Simulation summary

Task: estimate the TASK on r²SCAN+rVV10 geometries result for 2H-MoTe2 (P63/mmc) with Sb on 1% of the Te sites (2.6×10²⁰ cm⁻³) (bulk layered crystal, periodic array of neutral dopants, at the undoped r2SCAN+rVV10 lattice, no spin-orbit coupling) (remark: the same calculation in HSE06 missed its lab check).
Answer: optical effective mass along c (undoped host with as many holes in rigid bands) 1.67 m_e and optical effective mass perpendicular to c (undoped host with as many holes in rigid bands) 0.932 m_e

Q: What does HSE06 on r²SCAN geometries give for an In atom (bonded to 5 O; 3.74 Å from the defect) at an O vacancy with one H 3.9 Å away (charge -1; as H on metal; the missing O was bonded to 2 In and 1 Zn; the metals nearest to the vacant site are Ga at 1.1 Å, Zn at 1.8 Å, Zn at 2.0 Å, In at 3.3 Å and Zn at 3.4 Å) in a-In–Ga–Zn–O with cation ratio In:Ga:Zn = 3:1:1 (remark: such values missed their lab check, which had only other elements; a learned potential made the glass; it may ionize in a larger cell; metals trap two of the electrons, and in HSE06 such forms are almost never as stable as charge +1)?
A: The quadrupole coupling C_Q of ¹¹⁵In is 322 MHz.

Task: estimate the r²SCAN on HSE06 geometries result for the oxygen–vacancy complex ($\mathrm{O_{N}}$–$\mathrm{V_{B}}$) in h-boron nitride (space group P6$_{3}$/mmc, no. 194) (at the measured lattice, charge 0, spin 1, about C2v symmetry, nucleus: O with 2 B at 1.38 Å, part of the defect, 2.76 Å from the atom with the most spin) (remark: in a test radical the isotropic part was over 25% off the all-electron value).
Answer: isotropic ¹⁷O hyperfine coupling a -22.3 MHz and axial ¹⁷O hyperfine coupling b (A∥ = a + 2b) -4.07 MHz

Task: estimate the HSE06 on r²SCAN geometries result for an O atom (bonded to 1 In, 2 Ga and 1 Zn; 3.99 Å from the defect) at interstitial H (charge -1; as H on metal; nearest metals Ga at 1.7 Å, Zn at 1.9 Å, Zn at 2.6 Å, Ga at 3.1 Å and Ga at 3.3 Å) in a-In–Ga–Zn–O with cation ratio In:Ga:Zn = 1:4:1 (remark: such values missed their lab check; a learned potential made the glass; usually not the lowest form at this charge).
Answer: quadrupole coupling C_Q of ¹⁷O 2.50 MHz